* InBNP (R3m): PBEsol enthalpy of formation -0.2 eV atom⁻¹
* manganese iron germanide (Mn₂FeGe) (P4/mmm): PBEsol ρ 8.508 g/cm3, ⟨dNN⟩ 2.533 Å, cell parameter a 3.625 Å, unit-cell edge length c 3.540 Å, average Ge-site bond length (14 nearest neighbors) 2.686 Å
* ordered ZnZr₀.₅Ti₀.₅ (P4mm): WC calculated electronic band gap 0.0 eV
* MgHg₃SSe₂Te (Cm), -1.2% (100) biaxial strain: r²SCAN ΔE vs. the undeformed cell 2.094 meV per atom, avg. in-plane stress (+ = tension) -0.963 GPa
* Sr₂Ni₂Si₅Ge (Amm2), at 6 GPa: r2SCAN+rVV10 volume per atom 16 Å³/atom
* TaNb₂Mn₃ intermetallic (P4/mmm): PBEsol (remark: without LO-TO splitting) highest optical phonon frequency at Γ 301 cm^-1
* Ta₃Ni intermetallic (P4/mmm): HSE06 (remark: without LO-TO splitting) highest optical phonon frequency at Γ 172 cm^-1
* MgSnO3 (P21/m), -3% biaxial strain in the (001) plane: r2SCAN+D3(BJ) volume per atom 13 Å³/atom
* BaSrSb₂As₂ (Pm): r²SCAN enthalpy of formation -0.9 eV atom⁻¹
* InGaBP₃ (P3m1): r²SCAN volume per atom 19 Å³/atom
* Sr₂TeI₂ (P-3m1): PET-MAD-S 1.6+D3(BJ) (machine-learned potential) enthalpy of formation -2.2 eV atom⁻¹
* RhBr3 (C2/m), at 4 GPa: r2SCAN+D3(BJ) volume per atom 23 Å³/atom
* NaNbOCl₄ (C2): rVV10 calculated electronic band gap 2.3 eV
* Ga₅PAsSb₃ (R3m), fixed In₅PAsSb₃ cell: PBEsol lowest ω_opt(Γ) (< 0 if imaginary) 34.48 cm^-1
* Lu6CoRhNi4 (I4/mmm): PBEsol alloy formation enthalpy from the P4/mmm parent compounds Lu₃RhNi₂ and Lu₃CoNi₂ 5.205 meV per atom, Poisson's ratio νH in the Hill approximation 0.320, polycrystalline longitudinal elastic wave velocity vl 3.841 km s⁻¹, transverse elastic wave velocity in the polycrystal 1.978 km s⁻¹, Debye temperature from elastic constants 255.3 K
* SrMg intermetallic (Pm-3m): r2SCAN+D3(BJ)+SOC volume per atom 36 Å³/atom